DFT results

r2SCAN-D4//ωB97X-D3(BJ) predicts that the gas-phase dissociative ionization e⁻ + SiF(NMe2) → SiF + NMe2⁺ (rearranged) + 2 e⁻ (remark: not checked against measurements) has a thermochemical threshold Eth(0 K) of 9.96 eV. HSE06 on r2SCAN+rVV10 geometries gives Mg-doped m-Hf0.5Zr0.5O2 (space group P21/c), 3.12 cat.% Mg, with 1.56% compensating and 1.56% uncompensated vacancies on the O sites (zero pressure, one Zr16Hf15MgO62 SQS) (remark: not checked against measurements) a calculated bandgap (counting any defect levels) of 2.6 eV.